{"formula": "Ta4Te5Se3", "sg": "Cm", "xc": "HSEsol", "near-Fermi-level density of states (DOS, window half-width ≈ 0.4 eV) [states/eV per atom]": 0.447}
{"formula": "Pt4S3Se5", "sg": "P3m1", "xc": "rVV10", "near-Fermi-level density of states (DOS, window half-width ≈ 0.4 eV) [states/eV per atom]": 0.258, "arithmetic mean of the Voigt and Reuss shear moduli [GPa]": 32.69, "polycrystalline Young's modulus (Hill) [GPa]": 81.43, "C11 [GPa]": 169.9, "C12 [GPa]": 54.68, "C13 [GPa]": 33.63}
{"formula": "Sn5Ge4Pb3", "sg": "P3m1", "xc": "LAK", "near-Fermi-level density of states (DOS, window half-width ≈ 0.4 eV) [states/eV per atom]": 0.123}
{"formula": "Sc4Zn3CdSn4", "sg": "Imm2", "xc": "DFT-PBEsol", "near-Fermi-level density of states (DOS, window half-width ≈ 0.4 eV) [states/eV per atom]": 0.431, "maximum zone-centre phonon frequency ω_max of the modelled cell [1/cm]": 225.3}